First-principles data

Calculations on the (010) surface plane of Sc₂InBN₄ (Cm, No. 8) (3.4 Å thick film) with PBEsol yield a mean nearest-neighbour distance of 1.742 Å, a slab thickness between the outermost nuclei of 3.267 Å and a separation of the closest pair of atoms of 1.461 Å.
With PBEsol, we obtain for the (10-10) surface plane of Li₃N (P6/mmm, No. 191) (18.8 Å thick film) a mean nearest-neighbour distance of 2.005 Å and a separation of the closest pair of atoms of 1.925 Å.
Calculations on a sheet of CdPbO2 (P4mm) (2 layers) with rev-vdW-DF2 yield a mean nearest-neighbour distance of 2.255 Å, a vertical height h between the lowest and highest atoms of 5.840 Å and a mean interlayer spacing ⟨d⟩ of 4.082 Å.
With PBE, we obtain for the (100) surface plane of Ni₂BaP₂ (I4/mmm, No. 139) (4.0 Å thick film) a mean nearest-neighbour distance of 2.355 Å, a slab thickness between the outermost nuclei of 2.802 Å and a separation of the closest pair of atoms of 2.167 Å.
Calculations on the (11-20) surface of BeCdSSe (R3m) (3.9 Å film) with PBEsol yield a mean nearest-neighbour distance of 2.156 Å, a slab thickness between the outermost nuclei of 2.503 Å and a separation of the closest pair of atoms of 2.010 Å.
With PBEsol, we obtain for the (0001) surface plane of hexagonal close-packed Mg (7.7 Å thick film) a mean nearest-neighbour distance of 3.179 Å, a slab thickness between the outermost nuclei of 5.305 Å and a separation of the closest pair of atoms of 3.179 Å.
With PBEsol, we obtain for the (001) surface plane of C54 TiSi₂ (6.4 Å thick film) a mean nearest-neighbour distance of 2.530 Å, a slab thickness between the outermost nuclei of 4.302 Å and a separation of the closest pair of atoms of 2.512 Å.
With PBE, we obtain for the (110) surface of Ni3Ga2Sb2 (C2/m) (7.3 Å film) a mean nearest-neighbour distance of 2.402 Å, a slab thickness between the outermost nuclei of 5.923 Å and a separation of the closest pair of atoms of 2.347 Å.
With PBEsol, we obtain for the (10-10) surface plane of In₃Ni₂ (P-3m1, No. 164) (7.5 Å thick film) a mean nearest-neighbour distance of 2.534 Å, a slab thickness between the outermost nuclei of 6.266 Å and a separation of the closest pair of atoms of 2.457 Å.
With PBEsol, we obtain for the (11-20) surface of CuPt-ordered GaAlAs2 (R3m) (8.0 Å film) a mean nearest-neighbour distance of 2.445 Å, a slab thickness between the outermost nuclei of 6.557 Å and a separation of the closest pair of atoms of 2.431 Å.
Calculations on the (100) surface of Ru3Co (Imm2) (5.3 Å film) with PBEsol yield a mean nearest-neighbour distance of 2.458 Å, a slab thickness between the outermost nuclei of 3.786 Å and a separation of the closest pair of atoms of 2.440 Å.
Calculations on the (11-20) surface plane of In₄NP₃ (R3m, No. 160) (10.2 Å thick film) with PBE yield a mean nearest-neighbour distance of 2.403 Å, a slab thickness between the outermost nuclei of 8.995 Å and a separation of the closest pair of atoms of 2.093 Å.
With r2SCAN+D3(BJ), we obtain for a 2D form of rhombohedral Bi₂Se₃ (R-3m, No. 166) (number of layers: 1) a mean nearest-neighbour distance of 2.895 Å, a vertical height h between the lowest and highest atoms of 7.005 Å and an a-axis lattice constant of 4.131 Å.
Calculations on the (11-20) surface plane of wurtzite GaSb (P6₃mc, No. 186) (4.3 Å thick film) with PBEsol yield a mean nearest-neighbour distance of 2.596 Å, a slab thickness between the outermost nuclei of 2.705 Å and a separation of the closest pair of atoms of 2.596 Å.
Calculations on the (11-20) surface plane of LuLaCO (R3m, No. 160) (3.6 Å thick film) with PBEsol yield a mean nearest-neighbour distance of 2.172 Å, a slab thickness between the outermost nuclei of 1.956 Å and a separation of the closest pair of atoms of 2.097 Å.
Calculations on the (010) surface plane of Ti₃ZrN₄ (C2/m, No. 12) (6.1 Å thick film) with PBE yield a mean nearest-neighbour distance of 2.016 Å, a slab thickness between the outermost nuclei of 4.625 Å and a separation of the closest pair of atoms of 1.934 Å.